Computed values

[r2SCAN+rVV10] otherwise H-covered Si(110), reaction H2O(g) → OH* + H* (dissociative adsorption) at two top atoms that face each other across a trough (bare Si and bare Si), 1.25 nm² cell: length of the new O-Si bond in the product = 1.67 Å, length of the new H-Si bond in the product = 1.49 Å
[r2SCAN molecular dynamics] bare Al(110), recoil ejection of Al from the surface, kick along the outward normal to the Al atom, which has 11 Al-Al bonds to the surface and lies 1.28 Å below the highest atom, 0.90 nm² cell at 0 K (remark: this method missed its lab check on differences between elements' cohesive energies; it passes close to another atom): threshold recoil energy = 5.26 eV, ratio of the threshold recoil energy to the frozen-atom removal energy = 1.22